Crystal & Symmetry & Case & Method & Remark & Result \\
\hline
4H-CSi & - & nearest-neighbor Cl$_{\mathrm{C}}$–As$_{\mathrm{Si}}$ pair, on the hexagonal site of C and the hexagonal site of Si, net spin 0 μB at charge 0 and 1 μB at charge -1 & HISS & depends on the cell's size; this method missed its lab check & (0/−) level relative to the valence band maximum 3.49 eV; (0/−) level's depth below the conduction band minimum 0.19 eV \\
cubic CoSi$_{2}$ & Fm$\bar{3}$m, No. 225 & point defect Fe$_{\mathrm{Co}}$ & optB86b-vdW on r2SCAN geometries & not checked against measurements & solution energy of Fe relative to bulk Fe and bulk Co 0.61 eV \\
(2×1)-reconstructed Si(100) surface with each dimer atom capped by a single H & - & band of the bend of CH bonded to two C (mixed with the C-C stretch of CH bonded to two C; the 3rd highest in wavenumber of 7 such; 2 modes per cell) at the reacting site after the step Si-H* + CoCp2 → Si-C5H5* + CoH(C5H5), 1.2 nm² cell & r2SCAN+rVV10 & not checked against measurements; the product may have lower forms & per-cell infrared absorption intensity for light polarized normal to the surface 2.3 km/mol \\
AlN & - & nearest-neighbor Y$_{\mathrm{Al}}$–Si$_{\mathrm{Al}}$ pair, charge 0, spin 1/2, about C1 symmetry, nucleus: Al with 4 N at 1.88 to 1.90 Å, 5.28 Å from the atom with the most spin & r2SCAN on HSE06 geometries & the isotropic part lacks core polarization & ²⁷Al isotropic hyperfine coupling constant 27.7 MHz; axial part b of the aluminum-27 hyperfine interaction (A∥ = A$_{iso}$ + 2b) 1.05 MHz \\